We ran SCAN+rVV10 on Zn3Au (space group Pmm2, #25) and found that its mean density of states in a window of roughly ±0.2 eV centred on EF is 0.208 states/eV per atom and its average electron speed at the Fermi level is 12.48 10⁵ m/s.

We ran PBEsol+DMFT on GaNiGe2O6 (space group R3, #146) and found that its largest local d moment surviving at long times in the paramagnet is 1.909 μB and its largest instantaneous d-shell magnetic moment is 1.938 μB.

We ran MACE-MPA-0 (machine-learned potential) on PbHgEu (space group P63mc, #186) and found that its ΔEf is -0.5 eV/atom.

We ran TM on Tl5Ir2Ba (space group Immm, #71) and found that its theoretical band gap is 0.0 eV.

When Pt3Ag2Cu2 (space group C2/m) is calculated with EAM (force field) (remark: without LO-TO splitting), the highest phonon wavenumber at q = 0 (without LO–TO splitting) is 210 cm^-1.

When WSr3O6 (space group C2/m, #12) is calculated with HSE06, the average electron effective mass is 0.92 m_e.

We ran LAK on NiCoSi4 (space group Pmmn, #59) and found that its mean density of states in a window of roughly ±0.4 eV centred on EF is 0.175 states/eV per atom.

We ran PBEsol on MgPrPO (space group R-3m, #166) and found that its calculated density is 4.817 g/cm³, its average nearest-neighbor distance is 2.384 Å, its lattice parameter a is 4.050 Å, its unit-cell parameter c is 30.90 Å and its mean Pr-site bond distance (CN = 4) is 2.376 Å.

When a sheet of Ge2SeTe (in-plane strain: -0.75%, biaxial) is calculated with HLE17 (remark: doubtful), the electron affinity is 4.3 eV.

When Na2BaGeSSe3 (space group Cm, #8) (biaxially strained by +2% in the (001) plane) is calculated with r2SCAN, the theoretical band gap is 2.1 eV.

When ReMoS3Se (space group P3m1, #156) is calculated with LDA, the mean density of states in a window of roughly ±0.2 eV centred on EF is 0.615 states/eV per atom and the maximum local spin moment is 0.000 μB.

We ran r2SCAN+D3(BJ) on Ge3S4Te2 (space group P3m1, #156) (biaxially strained by +1% in the (0001) plane) and found that its lattice parameter a is 3.489 Å, its calculated density is 4.938 g/cm³, its average nearest-neighbor distance is 2.539 Å, its minimum distance from S to its nearest neighbors is 2.404 Å and its longest S bond length in the first coordination shell is 2.437 Å.